Calculated properties

Within r2SCAN with HSE06 band edges, I on S's site in zinc-blende CdS (F-43m) (remark: a further charge may be stable; this method missed its lab check) is found to have a highest thermodynamically stable charge state of 1 e and a lowest stable charge state of 0.00 e.

Sr on B's site in zinc-blende BP (F-43m) was studied in HSE06 (remark: not checked against measurements), where its highest thermodynamically stable charge state equals 1 e and its lowest stable charge state equals -1 e.

As_Cd in cubic ordered Mg0.75Cd0.25Te (P-43m) (alloy with an ordered atomic arrangement) was studied in DD-RSH-CAM (remark: a further charge may be stable), where its highest thermodynamically stable charge state equals 1 e.

H_As in cubic ordered Ga0.875Al0.125As (F-43m) (ordered alloy, 16e site, 4 Ga neighbours at a mean 2.46 Å) was studied in DD-RSH-CAM, where its highest thermodynamically stable charge state equals 2 e and its lowest stable charge state equals -2 e.

Within HSE06, Li_Ge in triclinic ordered GeSe0.25S0.75 (P-1) (ordered alloy, Wyckoff position 2i, coordinated by 3 S at an average distance of 2.44 Å) (remark: not checked against measurements) is found to have a highest thermodynamically stable charge state of 0.00 e and a lowest stable charge state of -1 e.

In_Pb in B1 PbSe was studied in DD-RSH-CAM (remark: a charge may not be stable; a further charge may be stable; this method missed its lab check), where its highest thermodynamically stable charge state equals 1 e and its lowest stable charge state equals -1 e.

Within HSE06, Nb_Sr in tausonite (SrTiO3) (remark: a further charge may be stable) is found to have a highest thermodynamically stable charge state of 3 e and a lowest stable charge state of 0.00 e.

W on Al's site in InAlP2 (P-4m2) was studied in HSE06 (remark: a charge may not be stable), where its highest thermodynamically stable charge state equals 2 e.

Within HSE06, Ag_i in hexagonal MoTe2 (remark: a lower state may be missing; a further charge may be stable; this method missed its lab check) is found to have a highest thermodynamically stable charge state of 1 e and a lowest stable charge state of 0.00 e.

Ca_Sc in monoclinic ordered Sc0.125Al0.875N (Cm) (alloy with an ordered atomic arrangement) was studied in r2SCAN with HSE06 band edges (remark: a further charge may be stable; this method missed its lab check), where its highest thermodynamically stable charge state equals 0.00 e and its lowest stable charge state equals -1 e.

Within HSE06, In_Sn in tetragonal Zn2SnO4 (P4_122) (remark: a further charge may be stable; not checked against measurements) is found to have a highest thermodynamically stable charge state of 1 e and a lowest stable charge state of -1 e.

Ag_i in rhombohedral Bi2Se3 (R-3m) was studied in HSE06 (remark: a lower state may be missing; this method missed its lab check), where its highest thermodynamically stable charge state equals 1 e and its lowest stable charge state equals 0.00 e.

Pb_Zr in ordered Hf0.5Zr0.5O2 (P-1) (alloy with an ordered atomic arrangement) was studied in HSE06 (remark: a further charge may be stable), where its highest thermodynamically stable charge state equals 0.00 e and its lowest stable charge state equals -2 e.

Mo_Zn in cubic ordered Mg0.25Zn0.75Se (P-43m) (alloy with an ordered atomic arrangement) was studied in r2SCAN with HSE06 band edges (remark: a further charge may be stable), where its highest thermodynamically stable charge state equals 2 e and its lowest stable charge state equals -1 e.

Within r2SCAN+rVV10 with HSE06 band edges, O_i in tetragonal ordered AlSb0.5As0.5 (P-4m2) (alloy with an ordered atomic arrangement) (remark: a lower state may be missing; a charge may not be stable) is found to have a highest thermodynamically stable charge state of 1 e.

Ta on Zn's site in MgZnO2 (Pmc21) (an ordered alloy) was studied in r2SCAN with HSE06 band edges (remark: a further charge may be stable; a lower state may be missing), where its highest thermodynamically stable charge state equals 3 e.

Within HSE06, Cd on Si's site in ZrSiO4 (I41/amd) (remark: a further charge may be stable) is found to have a highest thermodynamically stable charge state of 2 e and a lowest stable charge state of -2 e.

Within DD-RSH-CAM, Pt on Ga's site in GaAl3P4 (P-43m) (an ordered alloy) (remark: a charge may not be stable) is found to have a highest thermodynamically stable charge state of 2 e.

Within HSE06, Cr_i in alpha-As2Se3 (remark: a lower state may be missing; a further charge may be stable; this method missed its lab check) is found to have a highest thermodynamically stable charge state of 2 e and a lowest stable charge state of -2 e.

Within DD-RSH-CAM, Cd_C in orthorhombic Si2CN4 (Aea2) (remark: a further charge may be stable; the carriers may be the host's own; a charge may not be stable) is found to have a highest thermodynamically stable charge state of 4 e.

Within HSE06, C_Si in β-Si3N4 (P6_3/m) (remark: a further charge may be stable) is found to have a highest thermodynamically stable charge state of 1 e and a lowest stable charge state of -2 e.

Ti_In in cubic ordered In0.25Al0.75As (P-43m) (alloy with an ordered atomic arrangement) was studied in r2SCAN with HSE06 band edges (remark: this method missed its lab check), where its highest thermodynamically stable charge state equals 1 e and its lowest stable charge state equals -1 e.

Bi on Se's site in MgZn7Se8 (F-43m) (an ordered alloy, on the 16e site with 4 Zn neighbours at a mean 2.47 Å) was studied in r2SCAN with HSE06 band edges (remark: a charge may not be stable; this method missed its lab check), where its highest thermodynamically stable charge state equals 2 e.

Mn_i in α-AlF3 (R-3c) was studied in DD-RSH-CAM (remark: a lower state may be missing; the carriers may be the host's own; a charge may not be stable; the guest may have taken a host atom's site; a further charge may be stable; this method missed its lab check), where its highest thermodynamically stable charge state equals 5 e.

Within DD-RSH-CAM, a substitutional lead impurity at the cerium site in ceria (CeO₂) (Fm-3m) is found to have a highest thermodynamically stable charge state of 4 e and a lowest stable charge state of -2 e.

Se on Sb's site in Al8SbAs7 (F-43m) (an ordered alloy) was studied in DD-RSH-CAM (remark: this method missed its lab check), where its highest thermodynamically stable charge state equals 1 e and its lowest stable charge state equals 0.00 e.

Cl_i in rock-salt PbS was studied in DD-RSH-CAM (remark: a lower state may be missing; the guest may have taken a host atom's site; this method missed its lab check), where its highest thermodynamically stable charge state equals 1 e.

Within HSE06, Ag_i in zinc-blende CdTe (remark: a lower state may be missing; this method missed its lab check) is found to have a highest thermodynamically stable charge state of 1 e and a lowest stable charge state of 0.00 e.

Au_Mg in MgAl2O4 spinel was studied in DD-RSH-CAM (remark: the carriers may be the host's own; a charge may not be stable; a further charge may be stable; this method missed its lab check), where its highest thermodynamically stable charge state equals 3 e.

Pd_Al in tetragonal ordered Ga0.5Al0.5Sb (P-4m2) (alloy with an ordered atomic arrangement) was studied in DD-RSH-CAM (remark: a further charge may be stable), where its highest thermodynamically stable charge state equals 0.00 e and its lowest stable charge state equals -2 e.

Within DD-RSH-CAM, Er_Mg in tetragonal ordered Mg0.5Zn0.5Se (P-4m2) (alloy with an ordered atomic arrangement) (remark: a charge may not be stable; the carriers may be the host's own; a further charge may be stable; this method missed its lab check) is found to have a highest thermodynamically stable charge state of 1 e.

Ce_In in monoclinic ordered In0.125Al0.875N (Cm) (alloy with an ordered atomic arrangement) was studied in HSE06 (remark: not checked against measurements), where its highest thermodynamically stable charge state equals 1 e and its lowest stable charge state equals 0.00 e.